Simulation summary

HSE run on CdHgC4N4S4 (I-4), P_S, doped with 12.5% phosphorus finished: theoretical gap between filled and empty levels = 1.819 eV, net spin moment of the cell = 1 μB, largest spin moment on one atom = 0.230 μB
GGA-PBEsol run on rubidium sodium ruthenium fluoride (Rb2NaRuF6) (Fm-3m), neutral F_i, supercell of 30 atoms finished: density of states within about 0.4 eV of the Fermi level = 0.370 states/eV per atom, spin polarisation near the Fermi level = -65.29 %, net spin moment of the cell = 2 μB, largest spin moment on one atom = 0.679 μB